Simulation summary

- amorphous InZnO_x (In/Zn = 1/3), O atom (bonded to 1 In and 3 Zn; 2.41 Å from the defect) at an O vacancy holding one H (charge -1; as H on metal; the missing O was bonded to 3 In and 1 Zn; nearest metals In at 1.6 Å, In at 2.0 Å, Zn at 2.3 Å, In at 2.7 Å and In at 3.6 Å): r²SCAN (remark: not checked against measurements; a learned potential made the glass; it may ionize in a larger cell; metals trap two of the electrons, and in HSE06 such forms are almost never as stable as charge +1; without the cell's charged background, about 0.2 eV higher per unit of positive charge; with the core hole its sign may differ) initial-state O 1s core-level shift (CLS) from the mean O binding energy in the defect-free film -0.31 eV, initial-state O 1s core-level shift (CLS) from the same atom's binding energy in the pristine structure -0.20 eV